First-principles data

According to SevenNet-0 (machine-learned potential), ordered Ga0.5Al0.5P0.75Sb0.25 [P3m1] has a GH of 25.81 GPa, an aggregate Young's modulus Y (VRH) of 68.88 GPa, an elastic constant C11 of 104.0 GPa, an elastic constant C12 of 51.53 GPa, an elastic constant C13 of 46.98 GPa and an elastic constant C33 of 126.1 GPa. At the SevenNet-0 (machine-learned potential) level, SrCrGe [P4/nmm] (remark: not the ground state) shows a GH of 11.97 GPa, an aggregate Young's modulus Y (VRH) of 28.60 GPa, an elastic constant C11 of 68.90 GPa, an elastic constant C12 of 12.94 GPa, an elastic constant C13 of 13.94 GPa and an elastic constant C33 of 7.81 GPa.